Simulation summary

lone Cu adatom on the Pd-alloyed W(110) surface, with Pd in 25% of top-layer sites by transition-state theory on RPBE with r2SCAN+rVV10's prefactor (remark: not checked against measurements; the added element's arrangement is assumed) -> adatom hop rate per path along the easy diffusion direction at 25 °C 61000 s⁻¹, adatom hop rate per path along the easy diffusion direction at 100 °C 1.9e+06 s⁻¹, adatom hop rate per path along the easy diffusion direction at 250 °C 1e+08 s⁻¹, adatom hop rate per path along the easy diffusion direction at 400 °C 8.9e+08 s⁻¹
OH-terminated amorphous SiO2 (4.1 OH nm⁻²), reaction O-H* + TaCl5 → O-TaCl4* + HCl at a full inhibitor layer of (dimethylamino)trimethylsilane (bound by SiMe3(NMe2) + H* → SiC3H9* + C2H7N; 2.8 per nm²), less one molecule per cell,, 1.45 nm² cell by optB88-vdW//r2SCAN+rVV10 (remark: not checked against measurements; one patch of a glass that a learned potential made; the slab has a lower form) -> transition-state energy referenced to the reactants at infinite separation -0.10 eV, transition-state energy relative to the adsorbed state 0.82 eV, TS energy on the inhibited surface relative to that on the uninhibited surface, each at its best site 0.38 eV, adsorbed-product state energy with respect to the isolated reactants -0.59 eV, ΔEr for non-interacting reactants going to non-interacting products -0.19 eV
isolated neutral Ru–Ru atom pair, lowest electronic state found, head-on collision, by centre-of-mass energy by scalar-relativistic r2SCAN (remark: not checked against measurements) -> distance of closest approach r0 at E = 1000 eV 0.686 Å, distance of closest approach r0 at E = 3000 eV 0.4876 Å
gas-phase reaction InCp + H2O → In(OH) + CpH by transition-state theory on ωB97M-V//PBE0-D3(BJ) (remark: not checked against measurements; the barrier from the reactants' complex may be much higher) -> log10 of the pseudo-first-order rate constant in s⁻¹ at 100 Pa of co-reactant and 200 °C -4.4, log10 of the pseudo-first-order rate constant in s⁻¹ at 100 Pa of co-reactant and 300 °C -3.1, log10 of the pseudo-first-order rate constant in s⁻¹ at 100 Pa of co-reactant and 400 °C -2.1